Calculated properties

formula	space group	theory	result
Ba4CuZn2Si20	#40	DFT-r2SCAN	number of electrons in occupied 3p states per Si atom 3.1; centre of gravity of the occupied Si 3p states with respect to the Fermi energy -4.00 eV
nickel dioxide	#186	r2SCAN+U+rVV10	Vzz(Ni) -2.04 ×10²¹ V/m²; electric field gradient asymmetry η at the nickel nucleus 0.00; magnitude of CQ(Ni) 7.98 MHz; highest-frequency Ni NQR line 3.99 MHz
La3Pt	#62	DFT-r2SCAN	ratio of absorption cross-section to particle volume for a small sphere suspended in water at wavelengths of 400 to 700 nm 25 μm²/μm³; ratio of absorption cross-section to particle volume for a small sphere suspended in water at wavelengths of 700 to 1350 nm 3.9 μm²/μm³
Zr2AlSn3	#38	DFT-r2SCAN	mean imaginary dielectric constant ε₂ due to interband transitions at wavelengths of 800 to 2500 nm 28
BaZn6Al2	#123	DFT-r2SCAN	ratio of absorption cross-section to particle volume for a small sphere suspended in water at wavelengths of 400 to 700 nm 9.4 μm²/μm³; ratio of absorption cross-section to particle volume for a small sphere suspended in water at wavelengths of 700 to 1350 nm 3.4 μm²/μm³
NiPd2Pt2	#166	DFT-r2SCAN	magnitude of CQ(Pd) 38.9 MHz; highest-frequency Pd NQR line 11.7 MHz
HfRhIrAl	#119	DFT-r2SCAN	DOS at EF 0.21 per eV per atom
AuAlS2	#49	r2SCAN+rVV10	Bader partial charge averaged over Au sites 0.15 e; Bader partial charge averaged over Al sites 2.33 e; Bader partial charge averaged over S sites -1.24 e
AgGa6Al3	Cmc21	DFT-r2SCAN	Ag 4d PDOS at EF (states/eV/Ag atom) 0.048; Ga 4s PDOS at EF (states/eV/Ga atom) 0.075; Ga 4p PDOS at EF (states/eV/Ga atom) 0.24; Al 3p PDOS at EF (states/eV/Al atom) 0.19
LaIr2SnAs	#129	DFT-r2SCAN	450 nm reflectance 43 %; 550 nm reflectance 40 %; 633 nm reflectance 47 %; 650 nm reflectance 48 %
La2RhCu3	#25	DFT-r2SCAN	Bader partial charge averaged over La sites 1.48 e; Bader partial charge averaged over Rh sites -1.19 e; Bader partial charge averaged over Cu sites -0.59 e
ScCoC	#12	DFT-r2SCAN	interband part of Im ε(ω) at a photon energy of 0.5 eV 22; interband part of Im ε(ω) at a photon energy of 0.75 eV 33; interband part of Im ε(ω) at a photon energy of 1 eV 29; interband part of Im ε(ω) at a photon energy of 1.25 eV 27; interband part of Im ε(ω) at a photon energy of 1.5 eV 23; interband part of Im ε(ω) at a photon energy of 2 eV 19
Ta3MoGa2C2	#156	DFT-r2SCAN	rigidity modulus 115 GPa; Young's modulus of elasticity 292 GPa; ν 0.27; crystal density 11.9 g/cm³; bulk modulus 207 GPa; universal anisotropy factor AU 0.52
CrRu6Ir2	C2/m	DFT-r2SCAN	Cr 3d PDOS at EF (states/eV/Cr atom) 0.68; Ru 4d PDOS at EF (states/eV/Ru atom) 0.89; Ir 5d PDOS at EF (states/eV/Ir atom) 0.66
TaNiAu	#44	DFT-r2SCAN	bare Drude plasma energy 4.47 eV; lowest principal unscreened plasma frequency 3.15 eV; ħω of the lowest plasmon 14.06 eV; total solar absorptance of an opaque surface 47 %; VLT (10 nm film) 19 %; energy width ΔE of the hyperbolic window 0.00 eV
Tl2MgMnO6	R3	DFT-r2SCAN	conduction-band effective mass 0.37 m_e
Sc3As2	#62	DFT-r2SCAN	rigidity modulus 58.4 GPa; Young's modulus of elasticity 144 GPa; ν 0.24; crystal density 4.60 g/cm³; bulk modulus 90.8 GPa; universal anisotropy factor AU 0.15
RaSr2Mn2Si4O14	#5	r2SCAN+U	conduction-band effective mass 6.30 m_e
PtGaS	#4	DFT-r2SCAN	electron DOS effective mass 1.5 m_e; effective density of states for electrons at room temperature 4.8e+19 cm⁻³; energy separation to the next conduction band 0.34 eV; effective hole mass 0.34 m_e; density-of-states mass md* for holes 0.70 m_e; effective density of states for holes at room temperature 1.5e+19 cm⁻³
RbNa2Tl3Cl6	C2/m	r2SCAN+rVV10	occupied Cl 3p band centre relative to the VBM -1.72 eV
ordered Zr1.5Ti0.5Cu	#99	DFT-r2SCAN	maximum ρλ over the transport axes 33.6 ×10⁻¹⁶ Ω m²
barium tellurate	#88	DFT-r2SCAN	Vzz(Ba) -2.15 ×10²¹ V/m²; electric field gradient asymmetry η at the barium nucleus 0.00; magnitude of CQ(Ba) 12.3 MHz; highest-frequency Ba NQR line 6.14 MHz; Vzz(Te) 3.09 ×10²¹ V/m²; electric field gradient asymmetry η at the tellurium nucleus 0.00
FePt2Cu	I4/mmm	DFT-r2SCAN	Fe–Pt nearest-neighbor distance 2.65 Å; Pt–Cu nearest-neighbor distance 2.65 Å
FeSc(AsO4)2	#119	r2SCAN+U shifted to the HSE06 gap	static refractive index n(0) 1.99; electronic part of the relative permittivity (εel) 3.97; refractive index at 589 nm 2.05; long-wavelength Δn 0.127; Δn(589 nm) 0.136; Abbe number (νd) 22